Calculations on niobium(V) oxide (Pbam, no. 55) with DFT-PBE yield a cell parameter a of 5.737 Å, a b lattice parameter of 12.15 Å and a lattice constant c of 3.588 Å.
With DFT-PBE, we obtain for a substitutional germanium impurity at the silicon site (Ge_Si) in wurtzite-derived zinc silicon nitride (substitution level 1/8) a cell parameter a of 5.310 Å, a b lattice parameter of 6.328 Å, a lattice constant c of 5.091 Å, an average of the 4 shortest interatomic distances from the doping site of 1.864 Å and a ΔV_atom/V_atom of 1.324 %.
With DFT-PBEsol, we obtain for a substitutional zinc impurity at the aluminum site (Zn_Al) (next to 1 As and 3 P) in ordered AlP0.5As0.5 (Cm, no. 8) (-3.6% equibiaxial strain in (11-20) ∥ cubic {110}, replacing 1 in every 18) a cell parameter a of 6.581 Å, a b lattice parameter of 4.053 Å, a lattice constant c of 6.583 Å, an average of the 4 shortest interatomic distances from the doping site of 2.360 Å and a ΔV_atom/V_atom of 0.124 %.
Calculations on a substitutional arsenic impurity at the silicon site (As_Si) (next to 2 Co and 2 Ni) in cobalt nickel silicide (CoNi2Si6) (Immm, no. 71) (substitution level 1/24) with DFT-PBEsol yield a cell parameter a of 3.790 Å, a b lattice parameter of 5.368 Å, a lattice constant c of 11.40 Å, an average of the 4 shortest interatomic distances from the doping site of 2.358 Å and a ΔV_atom/V_atom of 1.298 %.
With DFT-PBE, we obtain for a substitutional cadmium impurity at the indium site (Cd_In) in CuPt-ordered In0.5Ga0.5As (R3m, no. 160) (substitution level 1/7) a cell parameter a of 4.204 Å, a lattice constant c of 20.86 Å, an average of the 4 shortest interatomic distances from the doping site of 2.622 Å and a ΔV_atom/V_atom of -0.331 %.
Calculations on SrTe2 (Pa-3) with DFT-PBE yield a cell parameter a of 7.933 Å, a density ρ of 4.561 g/cm^3, a mean nearest-neighbor separation of 2.977 Å and a shortest interatomic distance of 2.784 Å.
With DFT-PBEsol, we obtain for ordered CdTe0.75Se0.25 (P-43m, no. 215) a cell parameter a of 6.393 Å, a density ρ of 5.793 g/cm^3, a mean nearest-neighbor separation of 2.720 Å and an average nearest-neighbor distance around Se (CN = 4) of 2.672 Å.
With DFT-r2SCAN, we obtain for beta-zinc pyrovanadate (C2/m, no. 12) a cell parameter a of 6.505 Å, a b lattice parameter of 8.493 Å, a lattice constant c of 4.986 Å, a density ρ of 4.293 g/cm^3, a mean nearest-neighbor separation of 1.768 Å and a conventional unit cell angle β of 104.6 degrees.
With DFT-PBE, we obtain for Ga3AsSb2 (P3m1) a cell parameter a of 4.294 Å and a lattice constant c of 10.51 Å.
With DFT-r2SCAN, we obtain for a substitutional indium impurity at the germanium site (In_Ge) (site 2 of 3) in SnGe3Si2N8 (Pm, no. 6) (substitution level 1/6) a cell parameter a of 8.108 Å, a b lattice parameter of 3.102 Å, a lattice constant c of 8.186 Å, an average of the 4 shortest interatomic distances from the doping site of 2.028 Å and a ΔV_atom/V_atom of 3.296 %.
Calculations on a substitutional silicon impurity at the antimony site (Si_Sb) (next to 2 Se and 4 Te) in a sheet of ordered Sb2Se0.5Te2.5 (substitution level 1/8) with DFT-PBE yield a cell parameter a of 4.227 Å, a b lattice parameter of 7.312 Å, a distance between the outermost atomic planes of 7.435 Å, an average of the 6 shortest interatomic distances from the doping site of 2.868 Å and a relative variation of the area per atom of -1.948 %.
Calculations on ordered Ta0.5Nb0.5P (Imm2, no. 44) with DFT-PBE yield a cell parameter a of 3.340 Å, a b lattice parameter of 3.344 Å and a lattice constant c of 34.28 Å.
Calculations on intermetallic Ti3W3Ir2 (Pmm2, no. 25) with DFT-r2SCAN yield a cell parameter a of 4.936 Å, a b lattice parameter of 5.041 Å and a lattice constant c of 4.975 Å.
With DFT-PBE, we obtain for Al substituting for Si in MoCoSi (F-43m) (12.5% Al) a cell parameter a of 5.556 Å, an average of the 4 shortest interatomic distances from the doping site of 2.468 Å and a ΔV_atom/V_atom of 0.556 %.
With PBE+D3(BJ), we obtain for InGaSeTe (R3m) a cell parameter a of 4.042 Å, a lattice constant c of 24.78 Å, a density ρ of 5.558 g/cm^3, a mean nearest-neighbor separation of 2.635 Å and an average layer spacing d_avg of 8.259 Å.
Calculations on lead tin sulfide (Pb3SnS4) (Cmmm, no. 65) with DFT-PBEsol yield a cell parameter a of 8.295 Å, a b lattice parameter of 11.73 Å, a lattice constant c of 4.146 Å, a density ρ of 7.150 g/cm^3, a mean nearest-neighbor separation of 2.915 Å and an average nearest-neighbor distance around Pb (CN = 6) of 2.944 Å.
Calculations on a substitutional antimony impurity at the titanium site (Sb_Ti) in BTO (Amm2, no. 38) (substitution level 1/6) with DFT-PBEsol yield a cell parameter a of 4.000 Å, a b lattice parameter of 5.673 Å, a lattice constant c of 5.677 Å, an average of the 6 shortest interatomic distances from the doping site of 1.997 Å and a ΔV_atom/V_atom of 0.267 %.
Calculations on Cd2SSe (P3m1) with DFT-PBE yield a cell parameter a of 4.291 Å, a lattice constant c of 7.006 Å, a density ρ of 4.992 g/cm^3, a mean nearest-neighbor separation of 2.600 Å and a shortest interatomic distance of 2.572 Å.
With DFT-PBEsol, we obtain for a substitutional gallium impurity at the silicon site (Ga_Si) (3-fold site) in Si2CGe (R3m, no. 160) (substitution level 1/14) a cell parameter a of 3.419 Å, a lattice constant c of 17.88 Å, an average of the 3 shortest interatomic distances from the doping site of 2.182 Å and a ΔV_atom/V_atom of 2.888 %.
With DFT-PBEsol, we obtain for a substitutional aluminum impurity at the lead site (Al_Pb) in lead germanide (PbGe) (F-43m, no. 216) (12.5% Al-doped) a cell parameter a of 6.226 Å, an average of the 4 shortest interatomic distances from the doping site of 2.528 Å and a ΔV_atom/V_atom of -3.906 %.
Calculations on W substituting for Hf (next to 6 Hf, 2 Y and 4 Zr) in YHf2Zr (Pmm2) (12.5% W) with DFT-r2SCAN yield a cell parameter a of 3.244 Å, a b lattice parameter of 5.146 Å, a lattice constant c of 5.769 Å, an average of the 12 shortest interatomic distances from the doping site of 3.203 Å and a ΔV_atom/V_atom of -2.309 %.
Calculations on CdZnSSe (R3m) with DFT-r2SCAN yield a cell parameter a of 4.044 Å, a lattice constant c of 40.59 Å, a density ρ of 5.006 g/cm^3, a mean nearest-neighbor separation of 2.460 Å and a shortest interatomic distance of 2.330 Å.
Calculations on HfZr3O8 (I-42m) with DFT-PBEsol yield a cell parameter a of 5.060 Å and a lattice constant c of 10.33 Å.
With DFT-PBE, we obtain for a substitutional mercury impurity at the indium site (Hg_In) (site 3 of 3) in ordered In0.75Ga0.25As (R3m, no. 160) (substitution level 1/12) a cell parameter a of 4.286 Å, a lattice constant c of 42.30 Å, an average of the 4 shortest interatomic distances from the doping site of 2.651 Å and a ΔV_atom/V_atom of -0.101 %.